Simulation summary

LAK on r2SCAN geometries gives an O atom (bonded to 3 Ga at 1.85 to 1.89 Å) in amorphous InGaO_x (In/Ga = 1/5) (defect-free, quenched sample 6) (remark: such values missed their lab check; a learned potential made the glass) a ¹⁷O C_Q of 6.22 MHz.
PBEsol ΔSCF on r2SCAN+rVV10 geometries predicts that a Cl atom (bonded to W, and to Ti of the surface; Cl-W 2.56 Å, Cl-surface Ti 2.45 Å) of intact adsorbed WOCl4 on pristine TiN (100) facet (coverage 0.86 per nm²) (remark: not checked against measurements) has a Cl 2p3/2 binding energy shift relative to Cl bonded to W in gas-phase WOCl4 (work function of the adsorbate-free surface added) of -4.31 eV.
transition-state theory with Eckart tunneling on CCSD(T)//ωB97X-D3(BJ) predicts that the gas-phase abstraction AlF3 + GeH3 → AlF2 + GeH3F (remark: this method's rates of abstraction were about tenfold off measurements; in ωB97M-V at 300 °C it's limited by the products' separation, so only an upper bound; its basis overbinds saddles with such heavy atoms, so the barrier is probably too low) has a log10(k∞/cm³ molecule⁻¹ s⁻¹) at 100 °C of -25.7, a log10(k∞/cm³ molecule⁻¹ s⁻¹) at 200 °C of -22.2, a log10(k∞/cm³ molecule⁻¹ s⁻¹) at 300 °C of -19.9 and a log10(k∞/cm³ molecule⁻¹ s⁻¹) at 400 °C of -18.4.
DD-PBE0 on HSE06 geometries predicts that a nearest-neighbor Sn_Hf–Nb_Hf pair in monoclinic hafnium oxide (charge -2, spin 1/2, about C1 symmetry, nucleus: O with 1 Nb at 2.04 Å and 2 Hf at 2.07 to 2.13 Å, 2.04 Å from the atom with the most spin) has an isotropic ¹⁷O HFCC of 3.23 MHz, a ¹⁷O anisotropic hfi parameter (A∥ − a)/2 of -4.03 MHz, a ¹⁷O quadrupole coupling constant of 1.77 MHz and an atomic spin population (Voronoi partitioning) of 0.036 electrons.
r2SCAN+rVV10 predicts that a shorted MIM capacitor with a wurtzite GaN(0001) layer and SrNbO3(001) electrodes (SrO termination) (8 cation planes thick, cubic perovskite SrNbO3 strained to fit the film, abrupt single-domain model) (remark: not checked against measurements) has an algebraically smaller principal strain of the electrode made commensurate with the film (compression negative) of -3.2 % and a maximum in-plane principal strain applied to the electrode to match the film (positive for tension) of 0.6 %.
RPBE on rescaled r2SCAN geometries predicts that a free-standing 2.2 nm thick (100) film of TaN (tantalum nitride) (Fm-3m, no. 225) (10 atomic layers) (remark: not checked against measurements) has an E − E_bulk per atom at 0 K of 0.003 eV atom⁻¹ and an excess energy per unit nominal surface area at 0 K of 0.04 J/m².
RPBE ΔSCF on r2SCAN+rVV10 geometries gives a C atom (bonded to 2 H, N and C; one of 2 alike) of intact adsorbed SiH3(NEt2) on Ru(0001), with a quarter layer of O in hcp hollows (2×2) (coverage 0.99 per nm²) (remark: its lab check passed, but had no case like this; at best metastable, as a reacted form is lower; the hole is probably overscreened in this small cell) an EB(C 1s) (EF = 0, calibrated to one experimental line) of 285.72 eV.
PBEsol ΔSCF on r2SCAN+rVV10 geometries predicts that a surface Zn atom (bonded to 4 O; 1.3 Å below the adsorbate-free surface's top heavy atom; one of 2 alike) beside intact adsorbed H2O on hydroxylated wurtzite ZnO(0001) surface with 5.6 OH per nm² in bridge sites (coverage 0.92 per nm²) (remark: the slab has an unscreened polarization field; the slab's own field lowers the top's lines by roughly 0.2 eV against the substrate's; its calibration, in a metal, may not carry over; a bond of the surface opens) has a Zn 2p3/2 binding energy (referenced to the vacuum level of the adsorbate-free surface, calibrated to one measured line) of 1024.45 eV.